Simulation summary

solid C4ClF10Sb (SMILES FC(F)(F)[C](F)(F)[Sb]([Cl])[C](F)(F)C(F)(F)F), molecular crystal, space group P21/c, 4 formula units per primitive cell
functional: r2SCAN-D4//rev-vdW-DF2
remark: the same calculation in rev-vdW-DF2 missed its lab check on differences between like compounds; the crystal's bond lengths may be wrong, to judge by measurements
static energy of sublimation ΔE$_{sub}$, phonons and molecular vibrations excluded: 73.1 kJ mol⁻¹
molar enthalpy of sublimation at T = 298 K: 68.5 kJ mol⁻¹
dispersion component (D4) of the static energy of sublimation: 40.4 kJ mol⁻¹